| Compound | System | Theory | Remark | ¹¹⁵In quadrupolar coupling constant C_Q [MHz] | Asymmetry ηQ of the quadrupole coupling tensor |
|---|---|---|---|---|---|
| low-density amorphous InGaZnO4 (5.24 g/cm³) | In atom (bonded to 6 O at 2.12 to 2.29 Å), defect-free, quenched sample 7 | DFT (r2SCAN) | such values missed their lab check, which had only other elements; a learned potential made the glass | 181 | 0.86 |